DFT results

Task: estimate the r²SCAN result for an O atom (bonded to 2 Ga and 1 Zn; 3.98 Å from the defect) at interstitial H (charge -1; as H on metal; nearest metals Zn at 1.6 Å, Zn at 1.7 Å, Zn at 2.4 Å, Zn at 2.8 Å and Ga at 3.5 Å) in amorphous ternary oxide containing gallium and zinc in a mole ratio of 2 to 1 (remark: not checked against measurements; a learned potential made the glass; usually not the lowest form at this charge; includes a lasting rearrangement of the glass; without the cell's charged background, about 0.2 eV higher per unit of positive charge; with the core hole its sign may differ).
Answer: initial-state O 1s core-level shift (CLS) from the mean O binding energy in the defect-free film -0.39 eV and initial-state chemical shift of the O 1s XPS binding energy from the same atom's defect-free value 0.03 eV

Q: What does transition-state theory on optB88-vdW//r2SCAN+rVV10 give for the reaction Ru(EtCp)(dmpd) → C14H19Ru* + H* (by C-H scission, on the surface's metal atoms; Ru(EtCp)(dmpd) = (2,4-dimethylpentadienyl)(ethylcyclopentadienyl)ruthenium) on bare TiN(100) (1.16 nm² cell, gas at 10 Pa) (remark: r2SCAN+rVV10 missed its lab check on sticking probabilities; its electronic state is in doubt)?
A: The Arrhenius activation energy of the reaction from the adsorbed state at 250 °C is 1.55 eV, the log10 of the rate constant from the adsorbed state in s⁻¹ at 250 °C is -2.2, the common logarithm of the rate coefficient for the reverse process (per second) at 250 °C is 3.0 and the decadic logarithm of the reaction probability per incident molecule at 250 °C is -9.5.

Task: estimate the RPBE//r2SCAN+rVV10 result for the reaction AlH* + F* + SiH4(g) → AlH2* + SiH3F(g) at a top Al atom (originally bonded to 2 O and 2 F) on F-covered amorphous Al$_2$O$_3$ (7.2 F atoms/nm²) (1.11 nm² cell) (remark: not checked against measurements; a state may be metastable; one patch of a glass that a learned potential made; the surface is metastable, as it has a lower form).
Answer: ΔE$_{uptake}$ of the ligand 0.82 eV

Task: estimate the r2SCAN+rVV10 result for the reaction Zn* + 2 F* + 2 Hacac(g) → Zn(acac)2(g) + 2 HF(g) at the added Zn atom (originally bonded to 5 F) on ZnF$_2$ (110) with one ZnF$_2$ unit added (1.65 nm² cell) (remark: this method missed its lab check on which materials etch).
Answer: total reaction energy per atom removed 1.46 eV

Task: estimate the r2SCAN+rVV10 result for a freestanding polar orthorhombic (Pmn2_1) HfO$_2$ (101) slab with 6 cation layers (indexed on a 3.4 × 5.1 × 3.8 Å cell, with 1 × (OH⁻ added on the positive face and H⁺ added on the negative face) per 26 Å² cell, faces named by its polarization as cut) (remark: not checked against measurements; the film left that phase as it relaxed, and what it became depends on the search).
Answer: ⟨d(M–OH)⟩ for μ_2-OH on the P− face 2.17 angstrom and average net Bader charge of 2-fold cation-coordinated OH at the negative polar surface -0.67 e

Task: estimate the binary-encounter-Bethe (BEB) theory on Hartree-Fock orbitals with an ωB97M-V threshold result for gaseous TiCpH3 (name: (cyclopentadienyl)trihydridotitanium) (remark: not checked against measurements; Hartree-Fock's electronic state may differ from DFT's).
Answer: peak total electron-impact ionisation cross-section 15.1 Å² and energy of the electron-impact ionisation cross-section maximum 74 eV

Q: What does r2SCAN+rVV10 give for Al- and F-doped o-HfO$_2$ (Pca2₁), Al on 12.5% of cation sites and F on 6.25% of anion sites (stress-free, one quasi-random Hf28Al4O60F4 cell, uniform polarization reversal through the tetragonal structure) (remark: not checked against measurements; a more distorted form of the stress-free polar phase is lower; the tetragonal structure is distorted)?
A: The ferroelectric switching barrier is 46.9 meV per formula unit, the ΔE(reversed − initial), same dopant site occupancy is 31.4 meV per formula unit and the ½ΔP on switching, c-axis component is 40.1 μC cm⁻².

Q: What does ωB97M-V//PBE0-D3(BJ) give for the gas-phase reaction Ir(allyl)(C2H4)2 → Ir(C2H4)2 + allyl (remark: not checked against measurements)?
A: The DH_298 (bond dissociation enthalpy) is 259.0 kJ mol⁻¹, the reaction free energy at 298 K and 1 bar is 202 kJ mol⁻¹, the reaction free energy at 500 K and 1 bar is 163 kJ mol⁻¹ and the reaction free energy at 700 K and 1 bar is 125 kJ mol⁻¹.

Task: estimate the rev-vdW-DF2 result for Ni_6 on clean MgO(100) (lowest form found, unreacted with the surface) (remark: the same calculation in r2SCAN+rVV10 missed its lab check; the program warned about an electronic state).
Answer: binding energy per atom relative to free atoms (positive = bound) 3.16 eV

Task: estimate the transition-state theory on rev-vdW-DF2//r2SCAN+rVV10 result for the reaction O-H* + MoO2Cl2 → O-MoO2Cl* + HCl at a full inhibitor layer of (dimethylamino)trimethylsilane (bound by SiMe3(NMe2) + H* → SiC3H9* + C2H7N; 2.0 per nm²) on β-Si3N4(0001) with 6.0 OH and 6.0 NH per nm² (1.50 nm² cell, gas at 10 Pa) (remark: not checked against measurements; from a constrained structure, not a true saddle; the slab has a lower form; with estimated vibrations).
Answer: Arrhenius activation energy of the reaction from the adsorbed state at 400 °C 1.20 eV, log10 of the rate constant from the adsorbed state in s⁻¹ at 400 °C 3.3 and decadic logarithm of the reaction probability per incident molecule at 400 °C -12.0

Q: What does PBE0-D3(BJ)//ωB97X-D3(BJ) give for the gas-phase dissociative ionization e⁻ + SeCl(NMe2) → SeCl⁺ + NMe2 + 2 e⁻ (remark: not checked against measurements)?
A: The thermochemical onset at 0 K is 11.55 eV.

Q: What does r²SCAN give for a F–P defect pair ($\mathrm{F_{N}}$–$\mathrm{P_{N}}$) in wurtzite gallium(III) nitride (charge +2) (remark: such values missed their lab check)?
A: The initial-state contribution to the N 1s XPS binding-energy shift from the pristine crystal, averaged over 2 atoms 3.5 Å from the defect centre is 0.98 eV, the N 1s binding energy shift relative to defect-free bulk in the initial-state approximation (single atom 3.9 Å from the defect centre) is 0.98 eV, the initial-state contribution to the N 1s XPS binding-energy shift from the pristine crystal, averaged over 2 atoms 4.1 Å from the defect centre is 0.92 eV and the initial-state contribution to the N 1s XPS binding-energy shift from the pristine crystal, averaged over 2 atoms 4.5 Å from the defect centre is 0.88 eV.

Q: What does transition-state theory on PBEsol with r2SCAN+rVV10's prefactor give for a lone zinc adatom on the bare (-111) facet of monoclinic-phase ZrO$_2$ (remark: the same calculation in r2SCAN+rVV10 missed its lab check on barriers; the prefactor is assumed, and may be tenfold off)?
A: The per-path rate constant for hopping in the direction with the second-lowest barrier at 25 °C is 1.3e+09 s⁻¹, the per-path rate constant for hopping in the direction with the second-lowest barrier at 100 °C is 9.1e+09 s⁻¹, the per-path rate constant for hopping in the direction with the second-lowest barrier at 250 °C is 8.1e+10 s⁻¹ and the per-path rate constant for hopping in the direction with the second-lowest barrier at 400 °C is 2.7e+11 s⁻¹.

Task: estimate the ωB97M-V/SMD//B3LYP-D4 result for the aqueous cleavage of the Si-Cl bond of Si(OH)3-Cl by HF2⁻ (3 further explicit waters, etchant at 1 mol/L, associative path) (remark: this method missed its lab check).
Answer: gas-phase electronic contribution to the activation free energy at 25 °C -92.5 kJ mol⁻¹, solvation contribution to the Gibbs free energy of activation (implicit solvent, 25 °C) 52.1 kJ mol⁻¹, ΔZPVE term in ΔG‡ (25 °C) 11.6 kJ mol⁻¹, ΔH$_{therm}$ contribution to ΔG‡(25 °C) -1.2 kJ mol⁻¹ and −TΔS contribution to ΔG‡ at 25 °C 55.5 kJ mol⁻¹

Task: estimate the r2SCAN+rVV10 result for the reaction In* + 3 F* + CH3OH(g) → In vacancy + InF2(OCH3)(g) + HF(g) at a top In atom (originally bonded to 3 O and 3 F) on fluorinated bixbyite In2O3(111), with 3.4 F per nm² (1.78 nm² cell) (remark: this method missed its lab check on which materials etch).
Answer: total reaction energy per atom removed 6.94 eV

Task: estimate the LAK on r2SCAN geometries result for an In atom (bonded to 5 O; 2.61 Å from the defect) at interstitial H (charge -1; as a hydroxyl; nearest metals Ga at 2.4 Å, In at 2.6 Å, Ga at 2.9 Å, Ga at 3.0 Å and Ga at 3.1 Å) in amorphous In-Ga oxide (In:Ga = 1:1) (remark: such values missed their lab check, which had only other elements; a learned potential made the glass; metals trap two of the electrons, and in HSE06 such forms are almost never as stable as charge +1; includes a lasting rearrangement of the glass).
Answer: quadrupole coupling constant C_Q of ¹¹⁵In -204 MHz